formula	space group	case	functional	E_vac − E_VBM [eV]	experiment
ZnPtF6	R-3	(11-26) surface, ending in 2 F (out of 3 F) over F (out of 3 F) and ZnPt, from the bulk band edges	HSE06	10.56	-
Ba3Cr2S6	R-3c	(11-20) surface plane, 2 Ba termination above 2 S, from the bulk band edges	HSE06	3.88	-
CoGa2F9	C2/m	(110) surface plane, half a layer of F termination above GaF, from the bulk band edges	HSE06	12.27	-
ordered PbZr0.4Ti0.6O3	Pmm2	(100) surface plane, Zr2Ti3O10 termination above Pb5O5, from the bulk band edges	HSE06	5.92	-
cubic PTO	Pm-3m	(210) surface plane, half a layer of PbO termination above TiO2, from the bulk band edges	HSE06	5.85	PbTiO3 (P4mm): ionisation energy = 6.9 eV (valence band maximum relative to vacuum)
monoclinic MnSb2S4	C2/m	(10-2) surface, ending in S over S, S and Sb, from the bulk band edges	HSE06	5.83	-
Ge2O3F2	P-1	(110) surface plane, O termination above F (out of GeF), half a layer of F, Ge (out of GeF), Ge, O and O, from the bulk band edges	r2SCAN	8.25	-
La2Ti4O11	C2/c	(10-1) surface, ending in O over O and La, from the bulk band edges	r2SCAN	7.16	-
BaAu2GeS4	C2221	(010) surface, ending in Ba over 2 S, from the bulk band edges	r2SCAN	3.36	-
Sr4As2O	I4/mmm	(103) surface plane, half a layer of Sr termination above As, from the bulk band edges	r²SCAN+rVV10	2.05	-
Al4(P2S6)3	C2	(201) surface plane, 2 S (out of 3 S) termination above P, 3 S, Al, S (out of 3 S) and P, from the bulk band edges	r²SCAN+rVV10	6.71	-
AgAuF5	P-1	(010) surface plane, half a layer of Au termination above F, from the bulk band edges	r2SCAN	8.38	-
MnTi2O4	I41/a	(001) surface plane, half a layer of Mn termination above 2 O, from the bulk band edges	r²SCAN+U	4.11	-
rhombohedral silver bismuth selenide	-	(10-11) surface plane, half a layer of Ag termination above Se, from the bulk band edges	r2SCAN	5.07	-
BaMn(PO4)F2	P21/c	(12-1) surface, ending in F over F (out of OF), O, 2 Mn and O, from the bulk band edges	r²SCAN+U	6.74	-
C14H28CoN2O12	P-1	(100) surface plane, H termination above C, from the bulk band edges	HSE06	6.04	-